First-principles data

r2SCAN+U run on BiMg₂MnO₆ (R3, rhombohedral) finished: mean vibrational frequency = 358 cm^-1, Debye temperature from the mean phonon frequency = 686 K, max. phononic bandgap width = 40 cm^-1, zero-point energy = 66.5 meV atom⁻¹, constant-volume specific heat capacity at 298 K = 0.470 J g⁻¹ K⁻¹
r²SCAN run on cesium fluorosilicate (Cs₂SiF₆) (Fm3̄m, cubic) finished: mean vibrational wavenumber of the Cs sublattice = 62 cm^-1, mean vibrational wavenumber of the Si sublattice = 558 cm^-1, mean vibrational wavenumber of the F sublattice = 334 cm^-1
r2SCAN+rVV10 run on AgGaGeSe4 (I-4) finished: mean vibrational wavenumber of the Ag sublattice = 79 cm^-1, mean vibrational wavenumber of the Ga sublattice = 177 cm^-1, mean vibrational wavenumber of the Ge sublattice = 198 cm^-1, mean vibrational wavenumber of the Se sublattice = 150 cm^-1
r²SCAN run on Li₇NbO₆ (R3, rhombohedral) finished: mean vibrational wavenumber of the Li sublattice = 440 cm^-1, mean vibrational wavenumber of the Nb sublattice = 245 cm^-1, mean vibrational wavenumber of the O sublattice = 415 cm^-1
r2SCAN+rVV10 run on Ba₂Zn₂Sb₂O (P6₃/mmc, hexagonal) finished: mean vibrational wavenumber of the Ba sublattice = 93 cm^-1, mean vibrational wavenumber of the Zn sublattice = 142 cm^-1, mean vibrational wavenumber of the Sb sublattice = 111 cm^-1, mean vibrational wavenumber of the O sublattice = 326 cm^-1
r²SCAN run on Na₂GeS₃ (P2₁/c, monoclinic) finished: mean vibrational wavenumber of the Na sublattice = 137 cm^-1, mean vibrational wavenumber of the Ge sublattice = 210 cm^-1, mean vibrational wavenumber of the S sublattice = 225 cm^-1
r2SCAN+U run on MnSO4 (Pmn21) finished: mean vibrational wavenumber of the Mn sublattice = 172 cm^-1, mean vibrational wavenumber of the S sublattice = 686 cm^-1, mean vibrational wavenumber of the O sublattice = 511 cm^-1
r2SCAN+rVV10 run on AgSH (Aem2) finished: mean vibrational wavenumber of the Ag sublattice = 88 cm^-1, mean vibrational wavenumber of the H sublattice = 1183 cm^-1, mean vibrational wavenumber of the S sublattice = 226 cm^-1
r²SCAN run on CsGdP₄O₁₂ (P2₁/c, monoclinic) finished: mean vibrational wavenumber of the Cs sublattice = 65 cm^-1, mean vibrational wavenumber of the Gd sublattice = 135 cm^-1, mean vibrational wavenumber of the P sublattice = 638 cm^-1, mean vibrational wavenumber of the O sublattice = 527 cm^-1
r²SCAN run on CuGeO3 (R-3) finished: mean vibrational wavenumber of the Cu sublattice = 220 cm^-1, mean vibrational wavenumber of the Ge sublattice = 297 cm^-1, mean vibrational wavenumber of the O sublattice = 482 cm^-1
r2SCAN+U run on lithium hexafluoromanganate(IV) (Li₂MnF₆) (P3̄m1, trigonal) finished: mean vibrational wavenumber of the Li sublattice = 335 cm^-1, mean vibrational wavenumber of the Mn sublattice = 384 cm^-1, mean vibrational wavenumber of the F sublattice = 329 cm^-1
r2SCAN+rVV10 run on Ge3Sb2O9 (P63/m) finished: mean vibrational wavenumber of the Ge sublattice = 300 cm^-1, mean vibrational wavenumber of the Sb sublattice = 163 cm^-1, mean vibrational wavenumber of the O sublattice = 453 cm^-1
r²SCAN run on Ca₅Ga₂N₄ (Cmce, orthorhombic) finished: mean vibrational wavenumber of the Ca sublattice = 205 cm^-1, mean vibrational wavenumber of the Ga sublattice = 168 cm^-1, mean vibrational wavenumber of the N sublattice = 404 cm^-1
r²SCAN run on CuMoO₃F₂ (P2₁/m, monoclinic) finished: mean vibrational wavenumber of the Cu sublattice = 206 cm^-1, mean vibrational wavenumber of the Mo sublattice = 294 cm^-1, mean vibrational wavenumber of the O sublattice = 458 cm^-1, mean vibrational wavenumber of the F sublattice = 297 cm^-1
r²SCAN run on ferroelectric sodium nitrite finished: mean vibrational wavenumber of the Na sublattice = 175 cm^-1, mean vibrational wavenumber of the N sublattice = 654 cm^-1, mean vibrational wavenumber of the O sublattice = 419 cm^-1
r²SCAN run on olivine-type Mg₂SnS₄ finished: mean vibrational wavenumber of the Mg sublattice = 213 cm^-1, mean vibrational wavenumber of the Sn sublattice = 151 cm^-1, mean vibrational wavenumber of the S sublattice = 238 cm^-1